formula, symmetry, case, method, volume [A^3/atom]
Au5Al, #123, -, r2SCAN, 17.2
La3RuIn, #69, -, r2SCAN, 28.6
SnGe3S4, #47, pressurized to 1 GPa, PBEsol, 19.9
NaCaSbCl6, #149, -, PBEsol, 27.6